DFT results

| crystal | space group | system | functional | surface energy γ [J/m2] |
|---|---|---|---|---|
| NiAs-type NiTe | P63/mmc | (11-20) surface, 9.9 Å film | r²SCAN | 0.54 |